DFT results

[r2SCAN+rVV10] cubic RhSi(100) grown on cubic In2O3(100): interfacial dipole energy = -0.77 eV
[r2SCAN+rVV10] Pm-3m LaCd(100) on P-43m Cu3TaS4(100): interfacial dipole energy = -1.83 eV
[r2SCAN+rVV10] monolayer PdS2 stacked on monolayer InSe: interface dipole potential step = 0.014 eV
[r2SCAN+rVV10] F-43m InAs(100) on I-42d CdSnAs2(100), fit 3: dipole at the interface = 0.24 eV
[r2SCAN+rVV10] cubic ErSb(100) grown on SiO2(001) (I-42d): interfacial dipole energy = -0.86 eV
[r2SCAN+rVV10] monolayer SnS stacked on monolayer PbFI: interface dipole potential step = 0.109 eV
[r2SCAN+rVV10] tetragonal In(110) grown on monoclinic CaAl4O7(11-1): interfacial dipole energy = -0.57 eV
[r2SCAN+rVV10] cubic InSb(111)A grown on cubic HfO2(111): interfacial dipole energy = 0.70 eV
[r2SCAN+rVV10] P4mm BaTiO3(100) on P42/nmc HfO2(001): interfacial dipole energy = -0.62 eV
[r2SCAN+rVV10] hexagonal InN(0001)A grown on hexagonal CdS(10-10): interfacial dipole energy = -1.17 eV
[r2SCAN+rVV10] monoclinic CuAl(11-2) grown on orthorhombic LaAsTe(101): interfacial dipole energy = 0.59 eV
[r2SCAN+rVV10] monoclinic SrAl4O7(100) grown on tetragonal NbBO4(110): interfacial dipole energy = -2.34 eV
[r2SCAN+rVV10] cubic LaMg3(111) grown on cubic HfO2(111): interfacial dipole energy = 0.01 eV
[r2SCAN+rVV10] I-42d MgSiAs2(101) on F-43m TiCoSb(110): interfacial dipole energy = 0.09 eV
[r2SCAN+rVV10] orthorhombic SrSnO3(001) grown on cubic BP(110): interfacial dipole energy = -1.82 eV
[r2SCAN+rVV10] hexagonal InN(0001)A grown on orthorhombic Cd2GeAs4(100): interfacial dipole energy = 0.03 eV